1. Pd6RhBa12 in No. 148: r²SCAN field gradient Vzz (Rh) -3.49 ×10²¹ V/m², field gradient's asymmetry (Rh) 0.00, field gradient Vzz (Pd) 4.56 ×10²¹ V/m², field gradient's asymmetry (Pd) 0.80, quadrupole coupling size (Pd) 72.8 MHz, highest NQR line (Pd) 19.9 MHz
2. Cs2Pb2Ti2O7 in P-3m1: r²SCAN field gradient Vzz (Cs) 3.61 ×10²¹ V/m², field gradient's asymmetry (Cs) 0.00, quadrupole coupling size (Cs) 0.299 MHz, highest NQR line (Cs) 0.064 MHz, field gradient Vzz (Pb) -34.3 ×10²¹ V/m², field gradient's asymmetry (Pb) 0.00
3. Pd5Si in No. 63: r²SCAN field gradient Vzz (Si) 2.75 ×10²¹ V/m², field gradient's asymmetry (Si) 0.02
4. CaAu(SeO3)2 in C2/c: r²SCAN field gradient Vzz (Ca) -0.76 ×10²¹ V/m², field gradient's asymmetry (Ca) 0.08, quadrupole coupling size (Ca) 0.752 MHz, highest NQR line (Ca) 0.161 MHz, field gradient Vzz (Se) -35.3 ×10²¹ V/m², field gradient's asymmetry (Se) 0.17
5. HgCu2SiSe3S in No. 8: r²SCAN field gradient Vzz (S) 9.02 ×10²¹ V/m², field gradient's asymmetry (S) 0.34, quadrupole coupling size (S) 15.1 MHz, highest NQR line (S) 7.71 MHz
6. AuAg2Mg3Y3 in No. 189: r²SCAN field gradient Vzz (Ag) 4.06 ×10²¹ V/m², field gradient's asymmetry (Ag) 0.00
7. ZnPd6Co in No. 123: r²SCAN field gradient Vzz (Co) -3.54 ×10²¹ V/m², field gradient's asymmetry (Co) 0.00, quadrupole coupling size (Co) 36.0 MHz, highest NQR line (Co) 7.71 MHz, field gradient Vzz (Zn) 0.35 ×10²¹ V/m², field gradient's asymmetry (Zn) 0.00
8. ZnCuRh2 in No. 123: r²SCAN field gradient Vzz (Rh) -2.87 ×10²¹ V/m², field gradient's asymmetry (Rh) 0.36, field gradient Vzz (Cu) -0.07 ×10²¹ V/m², field gradient's asymmetry (Cu) 0.00, quadrupole coupling size (Cu) 0.366 MHz, highest NQR line (Cu) 0.183 MHz
9. Zr2Hf3 in No. 63: r²SCAN field gradient Vzz (Zr) 5.05 ×10²¹ V/m², field gradient's asymmetry (Zr) 0.09, quadrupole coupling size (Zr) 21.5 MHz, highest NQR line (Zr) 6.44 MHz
10. Tl3Cd2VF9 in P-3m1: r2SCAN+U field gradient Vzz (Cd) -0.29 ×10²¹ V/m², field gradient's asymmetry (Cd) 0.00, field gradient Vzz (V) 0.136 ×10²¹ V/m², field gradient's asymmetry (V) 0.00, quadrupole coupling size (V) 0.171 MHz, highest NQR line (V) 0.037 MHz
11. Li2AuVO2 in P-3m1: r²SCAN field gradient Vzz (V) -3.60 ×10²¹ V/m², field gradient's asymmetry (V) 0.62, quadrupole coupling size (V) 4.52 MHz, highest NQR line (V) 0.931 MHz
12. ScTi2GaN in P4/mmm: r²SCAN field gradient Vzz (Sc) -6.11 ×10²¹ V/m², field gradient's asymmetry (Sc) 0.02, quadrupole coupling size (Sc) 32.5 MHz, highest NQR line (Sc) 6.96 MHz, field gradient Vzz (Ti) -10.6 ×10²¹ V/m², field gradient's asymmetry (Ti) 0.28
13. GaIn3Ir2Ca2 in No. 8: r²SCAN field gradient Vzz (Ga) 8.02 ×10²¹ V/m², field gradient's asymmetry (Ga) 0.01, quadrupole coupling size (Ga) 33.2 MHz, highest NQR line (Ga) 16.6 MHz
14. Sc3Rh2Ga in P4/mmm: r²SCAN field gradient Vzz (Rh) -1.63 ×10²¹ V/m², field gradient's asymmetry (Rh) 0.00, field gradient Vzz (Ga) -0.33 ×10²¹ V/m², field gradient's asymmetry (Ga) 0.00, quadrupole coupling size (Ga) 1.37 MHz, highest NQR line (Ga) 0.684 MHz
15. MoTi4Se4 in No. 87: r²SCAN field gradient Vzz (Ti) -2.74 ×10²¹ V/m², field gradient's asymmetry (Ti) 0.02, quadrupole coupling size (Ti) 16.4 MHz, highest NQR line (Ti) 3.51 MHz, field gradient Vzz (Mo) -11.8 ×10²¹ V/m², field gradient's asymmetry (Mo) 0.00
16. LaAg2TlCl6 in No. 146: r2SCAN+rVV10 field gradient Vzz (Tl) 6.32 ×10²¹ V/m², field gradient's asymmetry (Tl) 0.00, field gradient Vzz (La) 2.01 ×10²¹ V/m², field gradient's asymmetry (La) 0.00, quadrupole coupling size (La) 10.0 MHz, highest NQR line (La) 2.15 MHz